* orthorhombic Zn2PN3 in #44: DFT-r2SCAN formation energy -0.46 eV per atom
* orthorhombic TiHf2O5 in #29: r2SCAN+U formation energy -3.52 eV per atom
* tetragonal Ga5ScAs in #129: DFT-r2SCAN formation energy -0.29 eV per atom
* monoclinic W2InYN6 in #14: DFT-r2SCAN formation energy -0.73 eV per atom
* orthorhombic GaAuSiO5 in #39: DFT-r2SCAN formation energy -1.75 eV per atom
* orthorhombic Zr2Sc2O7 in #38: DFT-r2SCAN formation energy -3.70 eV per atom
* orthorhombic BiAlK in #71: DFT-r2SCAN formation energy -0.21 eV per atom
* monoclinic Y2TiO7 in #11: r2SCAN+rVV10 formation energy -2.94 eV per atom
* tetragonal InSc2Ba3LiAs2O5 in #119: DFT-r2SCAN formation energy -2.60 eV per atom
* triclinic WHfO4 in #2: DFT-r2SCAN formation energy -2.84 eV per atom
* Ti3MoFe4 in Im-3m: DFT-r2SCAN formation energy -0.09 eV per atom
* SiP2N4S in P-3: r2SCAN+rVV10 formation energy -0.60 eV per atom
* orthorhombic VMnLi2O4F in #62: r2SCAN+U formation energy -2.52 eV per atom
* MgScAlS4 in Pnma, no spin: r2SCAN+rVV10 formation energy -1.75 eV per atom
* orthorhombic RuAuLaO4 in #57: DFT-r2SCAN formation energy -1.73 eV per atom
* ScIr3B in Pm-3m: DFT-r2SCAN formation energy -0.70 eV per atom
* trigonal Y5B2 in #164: DFT-r2SCAN formation energy 0.01 eV per atom
* monoclinic Hf3ScN5 in #8, spin-unpolarized: DFT-r2SCAN formation energy -1.93 eV per atom
* HfTi5Cr6Ge6 in Amm2: DFT-r2SCAN formation energy -0.44 eV per atom
* triclinic Cr2AlMg2F15 in #1: r2SCAN+U formation energy -3.23 eV per atom
* orthorhombic CaLiAs in #62: r2SCAN+rVV10 formation energy -1.24 eV per atom
* rhombohedral Re4La2SrO12 in #146, spin-unpolarized: DFT-HSE06 formation energy -2.13 eV per atom
* trigonal Sn2ZnSb2 in #156: r2SCAN+rVV10 formation energy 0.06 eV per atom
* monoclinic HfMnCu2S4 in #14: r2SCAN+rVV10 formation energy -1.03 eV per atom